monoclinic HfO2 [P21/c], interstitial C, net spin 0 μB at charge 0 and 1 μB at charge -1, in a metastable form at charge -1
functional: HISS
remark: one charge is never the lowest (negative U)
offset ΔQ of the potential energy curve minima for charge states 0 and -1: 4.21 amu^½ Å
peak atomic displacement for the 0/-1 charge-state pair: 0.44 Å

low quartz (silica), fluorine at an interstitial site complexed with hydrogen at an interstitial site, spin magnetic moments of 1 and 0 μB in charge states +1 and 0, respectively, metastable in charge state +1
functional: HISS
offset ΔQ of the potential energy curve minima for charge states +1 and 0: 3.29 amu^½ Å
peak atomic displacement for the +1/0 charge-state pair: 0.26 Å

diamond cubic Si [Fd-3m], Zn on Si's site next to a vacancy of Si, net spin 1 μB at charge -1 and 2 μB at charge -2, in a metastable form at charge -2
functional: DD-r2SCAN
remark: it has rearranged away from the named sites; the spin is unsure
offset ΔQ of the potential energy curve minima for charge states -1 and -2: 10.23 amu^½ Å
peak atomic displacement for the -1/-2 charge-state pair: 1.21 Å

beta-Si3N4 [P63/m], interstitial Ti, net spin 1 μB at charge -1 and 0 μB at charge -2
functional: r2SCAN
remark: one charge is never the lowest (negative U)
offset ΔQ of the potential energy curve minima for charge states -1 and -2: 2.12 amu^½ Å
peak atomic displacement for the -1/-2 charge-state pair: 0.22 Å

zincblende GeSi, manganese at an interstitial site, chemically ordered alloy, total spin moment of 4 μ_B in the +1 charge state and 3 μ_B in the 0 charge state
functional: HISS
remark: the spin is unsure; one charge would lose its carrier to a band
offset ΔQ of the potential energy curve minima for charge states +1 and 0: 1.56 amu^½ Å
peak atomic displacement for the +1/0 charge-state pair: 0.08 Å

diamond-cubic Ge [Fd-3m], Se on Ge's site, net spin 1 μB at charge +1 and 0 μB at charge 0
functional: r2SCAN
remark: depends on the cell's size
offset ΔQ of the potential energy curve minima for charge states +1 and 0: 0.34 amu^½ Å
peak atomic displacement for the +1/0 charge-state pair: 0.01 Å

wurtzite gallium nitride, gallium-site boron, spin magnetic moments of 1 and 0 μB in charge states +1 and 0, respectively
functional: HISS
offset ΔQ of the potential energy curve minima for charge states +1 and 0: 4.10 amu^½ Å
peak atomic displacement for the +1/0 charge-state pair: 0.58 Å

O_i near the a-HfO₂/a-In₃GaZn₂O₈ interface, in amorphous HfO₂, 2.8 Å away from interface 1, relaxed coordination 3 × Hf + 1 × O in charge state +2 and 3 × Hf in charge state -2
functional: HSE06
remark: one site in one model; one charge is only metastable; the glass itself may hold the carrier; the defect moves or rebonds away from this site; a charge may be bound only by the small cell; this method missed its lab check; includes rebonding
total mass-weighted displacement, +2/+1: 5.9 amu^½ Å